First-principles data

Zn$_5$MgO$_6$ (P3m1, No. 156)
functional: DFT-PBE
direction-averaged hole mass m$_h$ (harmonic mean): 0.606 mₑ

TiSiO$_4$ (Cmmm, No. 65)
functional: DFT-PBE
direction-averaged hole mass m$_h$ (harmonic mean): 1.849 mₑ

rock-salt NaBr
functional: DFT-r2SCAN
direction-averaged hole mass m$_h$ (harmonic mean): 1.056 mₑ
modulus of rigidity (Hill average): 13.66 GPa
aggregate Young's modulus Y (VRH): 34.10 GPa
C11: 48.33 GPa
C12: 9.68 GPa
C44: 10.80 GPa
measured: shear modulus 11 GPa (cubic, 293 K, polycrystal average from single-crystal data), Young's modulus 29 GPa, C11 40 GPa (cubic, single crystal, 298 K), C12 9.7 GPa (rock-salt, single crystal, 293 K), C44 9.98 GPa (cubic, single crystal, 300 K)

MoW$_2$TeS$_3$Se$_2$, sheet
functional: WC
remark: doubtful
direction-averaged hole mass m$_h$ (harmonic mean): 0.525 mₑ

MnCs$_2$H$_5$F (I4mm, No. 107)
functional: DFT-PBE
remark: doubtful
direction-averaged hole mass m$_h$ (harmonic mean): 3.189 mₑ

Sc$_2$YF$_9$ (P$\bar{3}$m1, No. 164)
functional: r²SCAN+D3(BJ)-ATM
remark: doubtful
direction-averaged hole mass m$_h$ (harmonic mean): 3.897 mₑ

Al$_2$Sc$_3$N$_5$ (C2/m, No. 12)
functional: DFT-r2SCAN
direction-averaged hole mass m$_h$ (harmonic mean): 0.426 mₑ

ZrHf$_3$O$_8$ (I$\bar{4}$2m, No. 121)
functional: DFT-r2SCAN
remark: doubtful
direction-averaged hole mass m$_h$ (harmonic mean): 1.213 mₑ

HgZnMg$_2$SeTe$_3$ (Aem2, No. 39)
functional: DFT-PBE
direction-averaged hole mass m$_h$ (harmonic mean): 0.223 mₑ
mixing energy relative to Mg$_2$Hg$_2$SeTe$_3$ and Mg$_2$Zn$_2$SeTe$_3$ in the Pmm2 structure: -3.097 meV atom⁻¹

Al$_4$GaInP$_4$As$_2$ (C2, No. 5)
functional: DFT-PBEsol
direction-averaged hole mass m$_h$ (harmonic mean): 0.261 mₑ
modulus of rigidity (Hill average): 41.39 GPa
aggregate Young's modulus Y (VRH): 105.5 GPa
highest zone-center phonon frequency of the computed cell: 420.5 cm-1
mixing energy relative to GaAl$_2$P$_2$As and InAl$_2$P$_2$As in the Imm2 structure: 0.872 meV atom⁻¹
Voigt-Reuss-Hill Poisson ratio ν$_{VRH}$: 0.275

ZnMnCl$_4$ (C2/m, No. 12)
functional: vdW-DF
direction-averaged hole mass m$_h$ (harmonic mean): 1.613 mₑ
maximum site-projected spin moment: 4.529 Bohr magnetons

TiHfSrBaO$_6$ (I$\bar{4}$, No. 82)
functional: DFT-PBEsol
remark: doubtful
direction-averaged hole mass m$_h$ (harmonic mean): 1.283 mₑ

Zn4CdSSe2Te2 (Cm)
functional: DFT-PBE
direction-averaged hole mass m$_h$ (harmonic mean): 0.195 mₑ
mixing energy relative to Zn$_5$SSe$_2$Te$_2$ and Cd$_5$SSe$_2$Te$_2$ in the Cm structure: 2.762 meV atom⁻¹

ThSiO$_4$ (I4$_1$/amd, No. 141)
functional: DFT-r2SCAN
direction-averaged hole mass m$_h$ (harmonic mean): 1.278 mₑ

In$_2$Sc$_2$AlYN$_6$ (C2, No. 5)
functional: DFT-PBEsol
remark: doubtful
direction-averaged hole mass m$_h$ (harmonic mean): 0.774 mₑ

Cd$_{12}$Se$_9$TeS$_2$ (Cm, No. 8)
functional: DFT-PBE
direction-averaged hole mass m$_h$ (harmonic mean): 0.181 mₑ
mixing energy relative to Cd$_4$Se$_3$Te and Cd$_4$Se$_3$S in the Cm structure: -2.211 meV atom⁻¹

GaTe (R3m, No. 160), sheet, thickness of 2 layers
functional: PBE+D3(BJ)
direction-averaged hole mass m$_h$ (harmonic mean): 1.104 mₑ

PbSrCs$_2$F$_6$ (Fm$\bar{3}$m, No. 225)
functional: r²SCAN+rVV10
direction-averaged hole mass m$_h$ (harmonic mean): 1.221 mₑ

Mg$_2$TlCsCl$_6$ (P$\bar{6}$m2, No. 187)
functional: DFT-PBEsol
direction-averaged hole mass m$_h$ (harmonic mean): 1.652 mₑ

Zn$_4$S$_2$SeTe (Pm, No. 6)
functional: mBJ
direction-averaged hole mass m$_h$ (harmonic mean): 0.428 mₑ

BN (Fmm2, No. 42), sheet, thickness of 3 layers
functional: rev-vdW-DF2
direction-averaged hole mass m$_h$ (harmonic mean): 0.707 mₑ

W3MoS6Se2 (Cm)
functional: PBE+D3(BJ)
direction-averaged hole mass m$_h$ (harmonic mean): 0.687 mₑ

GaInSeTe (R3m, No. 160), sheet, thickness of 3 layers
functional: DFT-PBEsol
direction-averaged hole mass m$_h$ (harmonic mean): 1.790 mₑ

Ga$_2$AlInO$_6$ (R3, No. 146)
functional: DFT-PBE
remark: doubtful
direction-averaged hole mass m$_h$ (harmonic mean): 1.661 mₑ

SnSi$_2$Ge$_3$ (I$\bar{4}$m2, No. 119)
functional: RPBE
direction-averaged hole mass m$_h$ (harmonic mean): 0.093 mₑ

LaGe$_2$TaO$_8$ (I$\bar{4}$m2, No. 119)
functional: DFT-PBE
remark: doubtful
direction-averaged hole mass m$_h$ (harmonic mean): 0.883 mₑ

In$_6$P$_4$SbAs (Cm, No. 8)
functional: DFT-r2SCAN
direction-averaged hole mass m$_h$ (harmonic mean): 0.102 mₑ
mixing energy relative to In$_3$P$_2$As and In$_3$P$_2$Sb in the Imm2 structure: 3.902 meV atom⁻¹

WMoSeTe3 (P21/m), sheet, 1 layer
functional: rev-vdW-DF2
direction-averaged hole mass m$_h$ (harmonic mean): 0.583 mₑ

WAu$_2$S$_4$ (P$\bar{4}$2m, No. 111)
functional: PBE+D3(BJ)
direction-averaged hole mass m$_h$ (harmonic mean): 0.690 mₑ
modulus of rigidity (Hill average): 17.18 GPa
aggregate Young's modulus Y (VRH): 43.26 GPa
C11: 111.7 GPa
C12: 15.08 GPa

SnHfZrPb$_3$O$_9$ (Cm, No. 8)
functional: DFT-PBEsol
remark: doubtful
direction-averaged hole mass m$_h$ (harmonic mean): 0.949 mₑ

Al4Te2SeS, sheet
functional: DFT-r2SCAN
direction-averaged hole mass m$_h$ (harmonic mean): 0.230 mₑ

Sn$_2$SiGeO$_8$ (Pmmm, No. 47)
functional: DFT (LDA)
direction-averaged hole mass m$_h$ (harmonic mean): 1.670 mₑ